DFT results

| formula | system | theory | remark | calculated mean energy of the second-lowest spin-majority Ti d level within the gap, measured from the valence-band maximum [eV] | calculated bottom of the second-lowest majority-spin Ti d level in the gap (above the valence band edge) [eV] | calculated top of the second-lowest majority-spin Ti d level in the gap (above the valence band edge) [eV] | occupation of the second-lowest majority-spin Ti d level in the band gap [%] | share on Ti of the second-lowest majority-spin Ti d level in the gap [%] |
|---|---|---|---|---|---|---|---|---|
| InP (F-43m) with Ti on 3.12% of the In sites (6.1×10²⁰ cm⁻³) | periodic array of neutral dopants, at the undoped r2SCAN+rVV10 lattice, site symmetry -42m, no spin-orbit coupling | LAK on r2SCAN geometries | not checked against measurements; another form is close in energy, and other methods may prefer it | 1.52 | 1.48 | 1.56 | 0.0 | 78 |